Computed values

fifth transition state in the aqueous cleavage of the Si-N bond of Si(NH2)2F-NHSiH3 (a cluster model of silicon nitride) by H3PO4, 1 further explicit water, etchant at 1 mol/L, associative path; at this point: H transfer; B3LYP-D4/C-PCM; Si-N distance (bond to the leaving group): 1.857 Å; magnitude of the imaginary frequency: 675 cm-1
amorphous In-Zn-O with In:Zn = 2:1, H atom (neighbours Zn at 1.61 Å (which has 3 O), Zn at 1.74 Å (4 O); nearest O at 2.57 and 2.63 Å) at interstitial H (charge -1; as H on metal; nearest metals Zn at 1.6 Å, Zn at 1.7 Å, In at 3.0 Å, Zn at 3.3 Å and In at 3.4 Å); DFT-r2SCAN (remark: such values missed their lab check, which had only other elements; a learned potential made the glass; usually not the lowest form at this charge); quadrupole coupling C_Q of ²H: 0.053 MHz; field-gradient asymmetry η: 0.61